First-principles data

Within r²SCAN, Ti substituting for Al at the coincidence interface of NiAl(110) with Si-terminated 3C-SiC(111) (substituting on the most open Al site, one solute atom per 1.16 nm², matched at 10:14 surface cells, rotated by 10.9°, SiC strained by 1.4% and -0.6%) (remark: not checked against measurements; an idealized interface, with no sites tried inside the SiC) is found to have a segregation energy from a substitutional site in bulk NiAl (negative if bound) of 0.21 eV. Within LC-ωPBE-D3(BJ)/SMD//B3LYP-D4, the H<sub>3</sub>PO<sub>4</sub>-assisted hydrolysis of the Si–Si bond in the silicon cluster model SiH<sub>2</sub>F-SiH<sub>3</sub> in aqueous solution (plus 3 explicit H2O, etchant conc. 1 M, proceeding associatively) (remark: this method missed its lab check; the vibrations don't confirm a saddle) is found to have a Gibbs energy of the second transition state relative to the separated reactants (Si-Si breaks, 25 °C) of 115.8 kJ/mol. A Ga atom (bonded to 4 O at 1.83 to 1.88 Å) (the higher in coupling of 2 such) in amorphous oxide of In and Ga in the atomic ratio 1:1 (no defects, quench #6) was studied in r²SCAN (remark: such values missed their lab check; a learned potential made the glass), where its quadrupole coupling C_Q of ⁷¹Ga equals 26.3 MHz and its field-gradient asymmetry η equals 0.59. The N<sub>O</sub> defect in cubic La<sub>2</sub>O<sub>3</sub> in Ia-3 was studied in G0W0@r2SCAN + r2SCAN relaxation energies (remark: r2SCAN misplaces the host's 4f levels; a charge may not be stable; an unsure finite-size correction; the carriers may be the host's own; the host's gap may be too narrow; a doubtful quasiparticle; not converged with the cell's size; not checked against measurements), where its transition level above valence band (+5/+4) equals 0.05 eV. Within HSE06 ΔSCF on r2SCAN geometries, an In atom (with a share of the trapped electrons; neighbours O at 2.08, 2.18, 2.21 and 2.23 Å; nearest metal In at 2.99 Å; 1.88 Å from the defect) at an O vacancy with one H 4.0 Å away (charge -1; as H on metal; the missing O was bonded to 4 In; the metals nearest to the vacant site are In at 1.7 Å, In at 1.9 Å, In at 2.0 Å, Zn at 3.7 Å and Ga at 3.8 Å) in amorphous 4:1:1 indium-gallium-zinc oxide (remark: not checked against measurements; a learned potential made the glass; metals trap two of the electrons, and in HSE06 such forms are almost never as stable as charge +1; without the cell's charged background, about 0.2 eV higher per unit of positive charge) is found to have a core-level In 3d binding-energy shift (relative to its element's mean in the defect-free film) of 0.07 eV. Within harmonic transition-state theory on rev-vdW-DF2, CH<sub>3</sub>OH(ads) → CH<sub>3</sub>(ads) + OH(ads) on Rh(211) at an acac precoverage of 1.7 nm⁻² (1.78 nm² cell, acac: acetylacetonate) (remark: this method missed its lab check on clean surfaces' barriers) is found to have a log10 of the forward rate constant in s⁻¹ (200 °C) of -3.4, a log10 of the forward rate constant in s⁻¹ (300 °C) of -0.5, a log10 of the forward rate constant in s⁻¹ (400 °C) of 1.5, a log10 of the backward rate constant in s⁻¹ (300 °C, per site at unit coverages) of -7.0 and a log10 of the reaction probability per collision from the gas (300 °C, if the layer doesn't block it) of -8.3. An O atom (bonded to 2 Ga at 1.75 to 1.78 Å) in amorphous oxide of Ga and Zn in the atomic ratio 5:1 (no defects, quench #5) was studied in HSE06 on r2SCAN geometries (remark: such values missed their lab check; a learned potential made the glass), where its quadrupole coupling C_Q of ¹⁷O equals 5.31 MHz. Within rev-vdW-DF2, an ordered monolayer of the alcohol C4H10O (R-OH → RO* + H*, R = butyl, H* on a surface anion) on bare (10-10) surface of GaN (3.04 molecules/nm², 1 per cell) (remark: this kind of calculation missed its lab check) is found to have a monolayer thickness (from the uncoated surface's top atom to the molecules', not counting H) of 3.6 Å. An O atom (bonded to 1 In and 2 Ga; 2.88 Å from the defect) at an O vacancy holding one H (charge +1; as H on metal; the missing O was bonded to 3 In and 1 Ga; nearest metals Ga at 1.8 Å, In at 2.2 Å, In at 2.3 Å, In at 2.8 Å and Ga at 3.4 Å) in amorphous In-Ga oxide (In:Ga = 3:1) was studied in r²SCAN (remark: not checked against measurements; a learned potential made the glass; without the cell's charged background, about 0.2 eV higher per unit of positive charge; with the core hole its sign may differ), where its initial-state O 1s binding-energy shift (relative to its element's mean in the defect-free film) equals -0.10 eV and its initial-state O 1s binding-energy shift (relative to the same atom without the defect) equals 0.05 eV. Within ωB97M-V/C-PCM//B3LYP-D4, the aqueous cleavage of the Si-N bond of Si(OH)3-N(CH3)SiH3 (a cluster model of SiCN) by H3PO4 (3 further explicit waters, etchant at 1 mol/L, associative path) (remark: this method missed its lab check) is found to have a Gibbs energy of the reactant complex relative to the separated reactants (25 °C) of 10.9 kJ/mol, a Gibbs energy of the first transition state relative to the separated reactants (Si-O forms, 25 °C) of 28.8 kJ/mol, a Gibbs energy of the intermediate relative to the separated reactants (adduct, 25 °C) of -6.4 kJ/mol and a Gibbs energy of the product complex relative to the separated reactants (25 °C) of -51.5 kJ/mol. Within HSE06, interstitial boron near the interface between amorphous SiO<sub>2</sub> and the underlying amorphous InGaZnO<sub>4</sub> (amorphous SiO<sub>2</sub> layer, 0.6 Å away from interface 2, bonded to 3 oxygen atom(s) when the charge is +3 and 3 when it is +1) (remark: one site in one model; includes a wider rearrangement of the stack; the defect moves or rebonds away from this site; not converged with the cell's size; an unsure charge correction; this method missed its lab check) is found to have an effective correlation energy U (charge +2) of -3.24 eV. Within r2SCAN-D4/SMD//B3LYP-D4 with 12 explicit outer waters, the formation of [Ce(C<sub>2</sub>H<sub>4</sub>NO<sub>2</sub>)<sub>3</sub>(H<sub>2</sub>O)<sub>3</sub>] and 2 H<sub>2</sub>O from [Ce(C<sub>2</sub>H<sub>4</sub>NO<sub>2</sub>)<sub>2</sub>(H<sub>2</sub>O)<sub>5</sub>]⁺ and C<sub>2</sub>H<sub>4</sub>NO<sub>2</sub>⁻ in aqueous solution (ligand, in any protonation state: glycinate) (remark: the same calculation in ωB97M-V/SMD missed its lab check; the method's mean absolute error on like measurements is 2.9 log units; Ce's f orbital was held fixed, which can move it by several kJ/mol) is found to have a log10 of the binding constant at 25 °C of -0.5. Within r2SCAN+rVV10, a short-circuited metal-insulator-metal stack (metal: Pt(111), insulator: wurtzite AlN(0001)) (8 cation planes thick, fcc Pt strained to fit the film, abrupt single-domain model, with 1/3 H added for each outermost cation at its top interface, polarized away from the top interface) (remark: the same calculation in HSE06 missed its lab check; an electrode reconstructed) is found to have an electron barrier (interface that the polarization points away from) of 3.35 eV, an electron barrier (interface that the polarization points toward) of 3.49 eV, a hole barrier (interface that the polarization points away from) of 1.58 eV and a hole barrier (interface that the polarization points toward) of 1.44 eV. Within r²SCAN, an ordered alloy formed by replacing 1 out of every 16 W atoms with Te in W in Im-3m (neutral W<sub>15</sub>Te supercell, space group Pm-3m, uniaxial tension along [100], transverse stresses relaxed) is found to have a strain energy (at 1% tensile strain) of 1.6 meV/atom, a strain energy (at 2.5% tensile strain) of 9.5 meV/atom, a strain energy (at 5% tensile strain) of 35.3 meV/atom, a strain energy (at 7.5% tensile strain) of 73.9 meV/atom, a strain energy (at 10% tensile strain) of 122.6 meV/atom and a strain energy (at 12.5% tensile strain) of 177.0 meV/atom. One impact of a neutral 5 eV F atom on bromine-terminated silicon (100) in the 2×1 reconstruction (one Br at each end of every dimer) (polar angle 0°, aim 0.1 Å from highest Si, trajectory clearing Br at 2.1 Å above the top by 0.77 Å and Si at the top by 0.10 Å, T<sub>slab</sub> = 0 K) was studied in r2SCAN molecular dynamics (remark: not checked against measurements; one trajectory, not a mean), where its number of the slab's bonds left broken equals 0.00. a slab model of the orthorhombic Pca21 ZrO<sub>2</sub> (001) surface (free-standing, 6 cation layers) (polar axis along c, 1×2 supercell (53 Å²) with 2 OH⁻ adsorbed on the positive surface and 2 H⁺ on the negative surface, 2 Gd substituting for Zr and 1 oxygen vacancy, dopants in the outermost cation layer of the positive polar surface) was studied in one-shot HSE06 on r2SCAN+rVV10 orbitals and geometries (remark: the same calculation in r2SCAN+rVV10 missed its lab check; includes a lasting rearrangement of the host; the doped film is only metastable with the dopants in the middle; includes a rearrangement of a face with the dopants in the middle), where its segregation energy from the film's middle (negative if favorable) equals -0.161 eV per Gd. Within r2SCAN+rVV10, the reaction GeCl3* + H* → GeCl2* + HCl(g) (elimination from an adsorbed fragment; the group's Cl leaves with the other site's H) at neighbouring atoms of two dimers in one row (Ge-GeCl3 and Ge-H) on hydrogen-passivated (2×1) reconstruction of the germanium (001) surface, outside the reaction site (A = 2.56 nm² per surface cell) (remark: not checked against measurements) is found to have a reaction energy (to the separated products, at the best site found) of 1.43 eV. the surface reaction Ru(TMM)(CO)<sub>3</sub>(ads) → Ru(CO)<sub>3</sub>(ads) + TMM(ads) on Ru(0001) (tmm: trimethylenemethane) was studied in harmonic transition-state theory on RPBE//rev-vdW-DF2 (remark: a ligand is bound by another atom than usual; DFT didn't follow the whole path), where its log10 of the backward rate constant in s⁻¹ (300 °C, per site at unit coverages) equals -1.6. a Pbcn Hf<sub>0.5</sub>Zr<sub>0.5</sub>O<sub>2</sub> (101) slab in vacuum (8 cation layers) (clean slab, Hf and Zr on alternating planes, indexed to a 4.9 × 5.7 × 5.2 Å bulk cell) was studied in r2SCAN+rVV10 (remark: not checked against measurements; it may have no barrier to the lower form; only metastable), where its spacing between cation layers 1 and 2 (counted from the face with the higher vacuum level) equals 0.855 Å. Within HSE06, the V_O+H complex in a-InSnO with In:Sn = 1:1 (site-averaged, E<sub>F</sub> at the CBM, relative to ½O<sub>2</sub> and ½H<sub>2</sub>) (remark: a learned potential made the glass; not checked against measurements) is found to have a formation energy (charge +1) of 2.65 eV. Within r2SCAN+rVV10//rev-vdW-DF2, atomic H adsorbed on Si-terminated CoSi2(111) precovered with 1.3 iPr-amd per nm² (1.49 nm² cell, iPr-amd: N,N'-diisopropylacetamidinate) (remark: the same calculation in rev-vdW-DF2 missed its lab check on clean surfaces; the clean surface's cell may differ in width) is found to have a change in adsorption energy from the clean surface (positive if weaker) of 0.00 eV. Within DLPNO-CCSD(T)/CBS//B3LYP-D4 plus ωB97M-V/SMD solvation, the aqueous reaction SiF<sub>3</sub>(SiH(SiH<sub>3</sub>)<sub>2</sub>) + H<sub>2</sub>O<sub>2</sub> → SiF<sub>3</sub>(OSiH(SiH<sub>3</sub>)<sub>2</sub>) + H<sub>2</sub>O (1 M in pure H2O, no dissociation, no explicit solvent waters) (remark: checked against only a few measurements) is found to have a Gibbs energy of reaction at 25 °C of -523.6 kJ/mol. Within LAK on r2SCAN geometries, a Ga atom (bonded to 5 O; 3.11 Å from the defect) at an O vacancy (charge +2; the missing O was bonded to 1 In and 2 Ga; nearest metals Ga at 2.4 Å, Ga at 2.6 Å, In at 2.6 Å, In at 3.0 Å and Ga at 3.1 Å) in amorphous oxide of In and Ga in the atomic ratio 1:5 (remark: such values missed their lab check; a learned potential made the glass; includes a lasting rearrangement of the glass) is found to have a quadrupole coupling C_Q of ⁷¹Ga of -12.8 MHz. Within RPBE ΔSCF on r2SCAN+rVV10 geometries, an F atom (bonded to Ti of the surface) of reacted CF (split into C (on N and Ti) and F (on Ti)) on clean (100) surface of TiN (θ = 0.86 nm⁻²) (remark: not checked against measurements; other products may be lower) is found to have a core-level F 1s binding-energy shift (relative to F bonded to H in gaseous HF, after adding the adsorbate-free surface's work function) of -7.78 eV.